RPBE//rev-vdW-DF2 gives SiH₂I₂* dissociation to SiH₂I* + I* over Si-precovered, Si-terminated Mo₃Si(110) (8.9 adatoms/nm²) (1.35 nm² cell) (remark: DFT didn't follow the whole path) an Ea of the reverse step, with the products adsorbed apart as the reference of 1.44 eV and an energy of the activated complex relative to the reactant in the gas phase of 0.87 eV. r²SCAN+rVV10//rev-vdW-DF2 gives the reaction O3* → O2* + O* on Rh(211) precovered with 1.7 hfac per nm² (1.78 nm² cell, hfac: hexafluoroacetylacetonate) (remark: the same calculation in rev-vdW-DF2 missed its lab check on clean surfaces' barriers; the layer has a lower arrangement that the search missed; the search may have missed a lower arrangement of the layer; the slab's lower magnetic state isn't used) an Ea of the reverse step, with the products adsorbed apart as the reference of 2.84 eV and an energy of the activated complex relative to the reactant in the gas phase of -3.24 eV. rev-vdW-DF2 gives the reaction H2* → 2 H* on Ni-terminated δ-Ni2Si(100) (axes b < a < c) precovered with 13.4 Si per nm² (1.05 nm² cell) (remark: this method missed its lab check on clean surfaces' barriers; the surface itself rearranges) an Ea of the reverse step, with the products adsorbed apart as the reference of 2.01 eV. RPBE//rev-vdW-DF2 predicts that the reaction Ru(dmbd)* → Ru(CH3C(CH)C(CH2)CH3)* + H* on Ru/Si-terminated CsCl-type RuSi(110) precovered with 14.4 Si per nm² (0.97 nm² cell, dmbd: 2,3-dimethylbutadiene) (remark: the surface itself rearranges; an adsorbed state may be short-lived; the barrier may be too high, as the path starts above the reactants' lowest state; the layer rearranges into a higher form than its reference, and a lower one may exist; the barrier may be too low, as DFT didn't follow the whole path) has an Ea of the reverse step, with the products adsorbed apart as the reference of 1.49 eV. RPBE//rev-vdW-DF2 gives the reaction Si3H8* → SiH3SiH2* + SiH3* on Co/Si-terminated CoSi(100) precovered with 1.9 (EtCp) per nm² (1.56 nm² cell) an Ea of the reverse step, with the products adsorbed apart as the reference of 1.26 eV and an energy of the activated complex relative to the reactant in the gas phase of -0.77 eV. RPBE//rev-vdW-DF2 gives the loss of one H atom from adsorbed SiH₄ to the Mo(321) surface, leaving SiH₃* and H*, at an iodine precoverage of 6.3 atoms per nm² (1.11 nm² cell) an Ea of the reverse step, with the products adsorbed apart as the reference of 0.97 eV and an energy of the activated complex relative to the reactant in the gas phase of -0.20 eV. r²SCAN+rVV10//rev-vdW-DF2 gives H loss from Ru(C₆H₆)(chd)* to give Ru(cyclo[CCHCHCHCHCH])(chd)*, with H left adsorbed, on Ru(0001) already covered by 2.5 adsorbed CN per nm² (1.59 nm² cell, chd: 1,3-cyclohexadiene) (remark: the same calculation in rev-vdW-DF2 missed its lab check on clean surfaces' barriers; an adsorbate's ring lies on the surface, and has nearly left its metal) an Ea of the reverse step, with the products adsorbed apart as the reference of 3.70 eV. rev-vdW-DF2 gives AlH(CH₃)₂* → AlH(CH₃)* + CH₃* on Al-terminated RuAl(100) with 11.2 CO nm⁻² preadsorbed (1.07 nm² cell) (remark: this method missed its lab check on clean surfaces' barriers; the layer rearranges into a higher form than its reference, and a lower one may exist; an adsorbed state may be short-lived; the barrier may be too low, as DFT didn't follow the whole path) an Ea of the reverse step, with the products adsorbed apart as the reference of 1.21 eV. optB88-vdW//rev-vdW-DF2 predicts that the reaction SiH4* + I* → SiH3* + HI* on Si-terminated tetragonal MoSi2(112) precovered with 5.6 I per nm² (1.24 nm² cell) (remark: the same calculation in rev-vdW-DF2 missed its lab check on clean surfaces' barriers; the surface itself rearranges; the search may have missed a lower arrangement of the layer) has an Ea of the reverse step, with the products adsorbed apart as the reference of 0.95 eV and a change in transition-state energy from the clean surface, with both energies relative to the gas of 1.33 eV. rev-vdW-DF2 gives the reaction SiH2I2* → SiHI2* + H* on Ni/Si-terminated NiSi(111) precovered with 1.9 dmap per nm² (1.54 nm² cell, dmap: 1-dimethylamino-2-propoxide) (remark: this method missed its lab check on clean surfaces' barriers; the layer rearranges into a lower form than its reference; the layer has a lower arrangement that the search missed) an Ea of the reverse step, with the products adsorbed apart as the reference of 1.20 eV. RPBE//rev-vdW-DF2 gives the reaction CH3CH2OH* → CH3CH2O* + H* on Ir(111) precovered with 1.9 hfac per nm² (1.61 nm² cell, hfac: hexafluoroacetylacetonate) an Ea of the reverse step, with the products adsorbed apart as the reference of 0.32 eV. rev-vdW-DF2 gives the reaction Al(CH₃)₃* → Al(CH₃)₂* + CH₃* on Al/Ni-terminated NiAl(110) precovered with 3.2 PF₃ per nm² (0.94 nm² cell) (remark: this method missed its lab check on clean surfaces' barriers) an Ea of the reverse step, with the products adsorbed apart as the reference of 0.52 eV, an energy of the activated complex relative to the reactant in the gas phase of -0.40 eV and a change in transition-state energy from the clean surface, with both energies relative to the gas of 0.38 eV. RPBE//rev-vdW-DF2 predicts that the reaction RhF5* → RhF4* + F* on Si-terminated MnP-type RhSi(011) (axes b < a < c) precovered with 7.6 F per nm² (1.58 nm² cell) (remark: the surface itself rearranges; an adsorbed state may be short-lived; the layer rearranges into a higher form than its reference, and a lower one may exist; the search may have missed a lower arrangement of the layer) has an Ea of the reverse step, with the products adsorbed apart as the reference of 3.34 eV. r²SCAN+rVV10//rev-vdW-DF2 predicts that the reaction CH3* → CH2* + H* on Si-terminated NbSi2(10-12) precovered with 7.8 CH3 per nm² (1.53 nm² cell) (remark: the same calculation in rev-vdW-DF2 missed its lab check on clean surfaces' barriers; the surface itself rearranges; an adsorbed state may be short-lived; the layer rearranges into a higher form than its reference, and a lower one may exist; may include a further rebuilding of the surface) has an Ea of the reverse step, with the products adsorbed apart as the reference of 0.94 eV.